{"compound": "dried amorphous SiO2 substrate with exposed, strained silicon sites and 1.4 × 10¹⁴ free OH groups per cm²", "system": "C atom (in C2H6N; bonded to 3 H and N; one of 2 alike) of reacted ZrCp(NMe2)3 (split into C9H17N2Zr (on O) and C2H6N (on Si)), adsorbate coverage of 0.69 per nm²", "method": "HSE06 ΔSCF on r2SCAN+rVV10 geometries", "remark": "its lab check passed, but had no case like this; one small patch, and a learned potential made the glass; the surface is metastable, as it has a lower form; other products may be lower", "C 1s binding energy (referenced to the vacuum level of the adsorbate-free surface, calibrated to one measured line) [eV]": 291.13}